DFT results

compound	space group	functional	result
ZnCr2O7	P21	DFT (r2SCAN)	main component Vzz of the EFG tensor at Zn -3.40 ×10²¹ V/m²; η of the EFG at Zn 0.55; magnitude of CQ(Zn) 10.0 MHz; highest Zn NQR frequency 2.85 MHz
TlBa2AcO5	Cmc2_1	DFT (r2SCAN)	electron occupation of the 6d subshell per actinium atom 1.2; centre of gravity of the occupied Ac 6d states with respect to the top of the valence band -1.78 eV; electron occupation of the 5f subshell per actinium atom 0.5; centre of gravity of the occupied Ac 5f states with respect to the top of the valence band -1.36 eV; electron occupation of the 2p subshell per oxygen atom 5.0; centre of gravity of the occupied O 2p states with respect to the top of the valence band -1.40 eV
K3NdBi2Se6	C2/m	r2SCAN+rVV10	electron effective mass along [100] 0.41 m0; electron effective mass along b 0.42 m0; electron effective mass perpendicular to the ab plane 6.0 m0
Cs2SrPa2O7	I4/mmm	DFT (r2SCAN)	magnitude of CQ(Sr) 2.38 MHz; highest Sr NQR frequency 0.397 MHz; main component Vzz of the EFG tensor at Pa -5.49 ×10²¹ V/m²; η of the EFG at Pa 0.00
La4Ni3Zn	Pmm2	DFT (r2SCAN)	optical absorption per unit volume of a small spherical particle in water between 400 and 700 nm 16 μm²/μm³; optical absorption per unit volume of a small spherical particle in water between 700 and 1350 nm 5.2 μm²/μm³
Mg4CdIn3	P4/mmm	DFT (r2SCAN)	average volume per atom 22.3 Å³/atom
Sr3Pd2Ga2	Pbcm	DFT (r2SCAN)	average volume per atom 25.7 Å³/atom
Ag2ScAlSe4	Pmn21	r2SCAN+rVV10	electron occupation of the 4d subshell per silver atom 9.8; centre of gravity of the occupied Ag 4d states with respect to the top of the valence band -3.08 eV; electron occupation of the 3d subshell per scandium atom 1.6; centre of gravity of the occupied Sc 3d states with respect to the top of the valence band -2.17 eV; electron occupation of the 3p subshell per aluminum atom 1.7; electron occupation of the 4p subshell per selenium atom 4.8